DFT results

HfMo2N3 (C2/m), C2/m order with 50% unlike pairs; PET-MAD-S 1.6 (machine-learned potential); energy measured from that of the C2/m ordering with an unlike-pair fraction of 33%: -31.07 meV/atom
Nb5Ta2C7 (C2/m, #12), C2/m ordered phase, 38% dissimilar pairs; PW91 (remark: doubtful: it includes the strain energy of another functional's geometry); energy measured from that of the C2/m ordering with an unlike-pair fraction of 33%: -0.586 meV/atom
ZrHfS4 (P1, #1); HSE06 (remark: doubtful: it includes the strain energy of another functional's geometry); energy measured from that of the C2/m ordering with an unlike-pair fraction of 33%: 0.055 meV/atom